With the study of doping limits (r2SCAN, against HSE06's band edges), we obtain for PdGaCl<sub>5</sub> [Pnna] an n-type Fermi-level limit below E<sub>C</sub> of 0.11 eV.